Calculated properties

| Compound | Space group | System | Functional | Remark | Result |
|---|---|---|---|---|---|
| amorphous In-Zn mixed oxide with a molar In-to-Zn ratio of 2:1 | - | O atom (bonded to 3 In and 1 Zn; 3.00 Å from the defect) at interstitial H (charge +1; as a hydroxyl; nearest metals Zn at 2.4 Å, In at 2.6 Å, In at 2.8 Å, In at 2.8 Å and In at 3.4 Å) | r²SCAN | such values missed their lab check; a learned potential made the glass; includes a lasting rearrangement of the glass | ¹⁷O C_Q -2.77 MHz; η$_{Q}$ 0.72 |
| C_Si near the nitrided SiO$_{2}$/4H-SiC(11$\bar{2}$0) interface | - | 0.9 Å on the 4H-SiC side of interface 1 | HISS | one site in one model; one charge is only metastable; the same calculation in HSE06 missed its lab check | ε(+2/+1) − E$_{VBM}$, 4H-SiC -0.47 eV; ε(-1/-2) − E$_{VBM}$, 4H-SiC 4.51 eV |
| Sn substituting for Ru in amorphous Ru$_{46}$W$_{28}$N$_{26}$ | - | avg. over sites | r²SCAN | a learned potential made the glass | QTAIM charge of Sn 0.56 e; atomic volume of Sn from Bader analysis 15.9 Å3; magnetic moment of Sn 0 μB; nearest-neighbor distance of Sn 2.43 Å |
| GaN | - | $\mathrm{Si_{Ga}}$–$\mathrm{Ca_{Ga}}$ center, lowest-energy structure taken separately for each charge | HSEsol | not checked against measurements | relaxation volume of the defect with charge 0 5.2 Å3; slope of the defect formation energy versus biaxial strain in the (001) plane (tensile positive) for charge state 0 -160 meV/%; minimum ∂E$_{form}$/∂ε over orientations, uniaxial tension along [100] with lateral relaxation, charge state 0 -81 meV/%; strain derivative of the defect formation energy for uniaxial stress along [100] (tensile strain positive), charge state 0, maximum over defect orientations -40 meV/% |
| hydroxylated MgO(111) slab bearing 13.1 bridging OH per nm² | - | etch step *Mg + *OH + HF(g) → *Mg-F + H2O(g) (HF turning OH into H2O), simulation cell of 0.91 nm² | HSE06-D3(BJ)//r2SCAN+rVV10 | the saddle may be that of another motion | computed electronic band gap of the thin slab in the transition structure, with surface states included 3.82 eV |
| Fe at the coincidence interface of Mo(001) with TiN(001) | - | one solute atom per 0.79 nm², matched at 8:9 surface cells, rotated by 45°, TiN strained by -0.7% and -0.7% | RPBE | the same calculation in r2SCAN missed its lab check; an idealized interface, with no sites tried inside the TiN | Rice-Wang ΔW$_{sep}$ per solute, solute retained on the cleaved Mo surface (< 0 embrittling) 0.90 eV |
| a-In–Ga–Zn–O with cation ratio In:Ga:Zn = 1:3:6 | - | Zn atom (bonded to 4 O; 3.86 Å from the defect) at an O vacancy with one H 3.6 Å away (charge -1; as H on metal; the missing O was bonded to 4 Zn; the metals nearest to the vacant site are Zn at 1.6 Å, In at 1.6 Å, Zn at 1.9 Å, Zn at 3.3 Å and Zn at 3.5 Å) | LAK on r2SCAN geometries | such values missed their lab check; a learned potential made the glass; metals trap two of the electrons, and in HSE06 such forms are almost never as stable as charge +1 | C_Q(⁶⁷Zn) 27.1 MHz |
| zinc-blende InP | F-43m | Sb on In's site, net spin 0 μB at charge +2 and 1 μB at charge +1 | r²SCAN | - | total mass-weighted distortion ΔQ (+2/+1) 1.85 amu^½ Å; largest single-atom relaxation between charge states +2 and +1 0.11 Å |